RPBE at r2SCAN's lattice run on beta-silicon nitride, Ge–Mg defect pair (Ge_Si–Mg_Si), charge -1, Cs symmetry finished: average Mg–N bond length over 4 bonds to the defect Mg = 1.932 Å